DFT results

Q: What does DFT (r2SCAN) give for a neutral Co-on-Ir antisite (next to 2 Co and 10 Ir) in Ir8Co (I4/mmm) (27-atom cell) (remark: doubtful)?
A: The net spin moment of the cell is 5.627 μB.

Task: estimate the DFT (r2SCAN) result for Mo at the Zn position (Mo_Zn) in stannite-type Cu2ZnSnS4 (1 in 5) (remark: doubtful: the moment doesn't fit the electron count, so bands are partly filled on this k-mesh).
Answer: net spin moment of the cell 1.111 μB and largest spin moment on one atom 0.742 μB

Q: What does r2SCAN+D3(BJ)-ATM give for La at the Hf position (La_Hf) in HfZr2S4Se2 (#156) (1 in 4) (remark: doubtful)?
A: The net spin moment of the cell is 0.000 μB and the largest spin moment on one atom is 0.000 μB.

Q: What does PBEsol+U give for As substituting for Si in akimotoite (MgSiO3) (R-3) (1 in 8)?
A: The net spin moment of the cell is 1 μB and the largest spin moment on one atom is 0.243 μB.

Task: estimate the r2SCAN+D3(BJ) result for the neutral H self-interstitial (H_i) in H3CuZnO3Cl (#11) (36-atom cell).
Answer: net spin moment of the cell 3 μB and largest spin moment on one atom 0.673 μB

Q: What does v2-sregTM give for a neutral vacancy on the O sublattice (V_O) in SrRuTeO6 (#149) (27-atom cell)?
A: The net spin moment of the cell is 5.986 μB and the largest spin moment on one atom is 1.454 μB.

Q: What does DFT (r2SCAN) give for Sb at the Pb position (Sb_Pb) in PbBrI (#62) (1 in 8)?
A: The net spin moment of the cell is 1 μB and the largest spin moment on one atom is 0.483 μB.

Task: estimate the vdW-DF2 result for In at the Ge position (In_Ge) in GeO2 (#62) (1 in 8).
Answer: net spin moment of the cell 1 μB and largest spin moment on one atom 0.292 μB

Task: estimate the DFT (r2SCAN) result for neutral Mo on the Te site (Mo_Te) (site 3 of 4) in MoVTe4 (#164) (36-atom cell) (remark: doubtful: the moment doesn't fit the electron count, so bands are partly filled on this k-mesh).
Answer: net spin moment of the cell 4.25 μB and largest spin moment on one atom 1.944 μB

Task: estimate the DFT-PBEsol result for Ti at the Ag position (Ti_Ag) (6-fold site) in Ag4TeO4S (#198) (1 in 16).
Answer: net spin moment of the cell 1 μB and largest spin moment on one atom 0.494 μB

Task: estimate the PBEsol+D3 result for Ge substituting for Al (4-fold site) in θ-Al2O3 (C2/m) (1 in 24).
Answer: net spin moment of the cell 1 μB and largest spin moment on one atom 0.342 μB

Task: estimate the HLE17 result for Bi at the Te position (Bi_Te) (site 1 of 3) in MgTe (#160) (1 in 21).
Answer: net spin moment of the cell 1.015 μB and largest spin moment on one atom 0.357 μB